{"compound": "K2WCl6", "space_group": "Fm-3m", "method": "PBEsol", "DOS within ~0.2 eV of E_F [states/eV per atom]": 1.063, "Voigt–Reuss–Hill shear modulus [GPa]": 8.13, "VRH Young's modulus [GPa]": 20.97, "elastic stiffness constant C11 [GPa]": 24.21, "elastic stiffness constant C12 [GPa]": 12.84, "elastic stiffness constant C44 [GPa]": 10.33}
{"compound": "wurtzite aluminum arsenide", "method": "MACE-MPA-0 (machine-learned potential)", "elastic stiffness constant C44 [GPa]": 29.12}
{"compound": "GeBiGaS4", "space_group": "I-4m2", "method": "WC", "remark": "doubtful", "DOS within ~0.2 eV of E_F [states/eV per atom]": 0.161}
{"compound": "Zr2SSe3", "system": "2D sheet", "method": "PBE0@PBE", "electron affinity χ [eV]": 4.41}
{"compound": "YSc2In3N6", "space_group": "Cm", "method": "B3LYP", "calculated E_g^dir [eV]": 3.002}
{"compound": "Pd2NiPtGe4", "space_group": "Pm", "system": "under biaxial strain of -0.8% in the (001) plane", "method": "PBEsol", "DOS within ~0.2 eV of E_F [states/eV per atom]": 0.327, "strain-induced change in total energy [meV per atom]": 1.316, "⟨σ_∥⟩ (tension positive) [GPa]": -1.621}
{"compound": "Ti2ZrWSi4", "space_group": "Pm", "method": "PBE", "mean atomic volume [Å3/atom]": 15.3}
{"compound": "PbGe2SnTe5", "space_group": "P3m1", "system": "P3m1 order with 10% unlike pairs", "method": "vdW-DF-cx", "remark": "doubtful: it includes the strain energy of another functional's geometry", "energy per atom referenced to the P3m1-ordered phase with 20% unlike pairs [meV per atom]": 4.884}
{"compound": "YAlO3", "space_group": "P3m1", "system": "on the lattice of YScO3", "method": "r²SCAN", "mean NN distance [angstrom]": 2.006, "average distance from the Al site to its 4 nearest neighbors [angstrom]": 1.970}
{"compound": "GaScO3", "space_group": "P3m1", "system": "on the lattice of AlScO3", "method": "PBE+D3(BJ)", "static relative permittivity": 12.5}
{"compound": "OII-hafnia", "method": "PBE", "average electron effective mass [m0]": 0.97}
{"compound": "BiFeO3", "space_group": "R3m", "system": "at 8 GPa", "method": "PBEsol", "volumetric strain [%]": -6.269}